Simulation summary

| formula | case | functional | Bader charge on the reacting Ru atom in the transition state [e] | Bader charge on the reacting C atom in the transition state [e] | Bader charge on the reacting H atom in the transition state [e] |
|---|---|---|---|---|---|
| bare ruthenium(0001) | reaction Ru(tmm)(CO)3 → C7H5O3Ru* + H* (by C-H scission; Ru(tmm)(CO)3 = tricarbonyl(trimethylenemethane)ruthenium) at a full inhibitor layer of FC6H4NH2 (bound by FC6H4NH2 → C6H5NF* + ½ H2; 2.5 per nm²), less one molecule per cell,, 1.57 nm² cell | r2SCAN+rVV10 | 0.10 | -0.33 | -0.03 |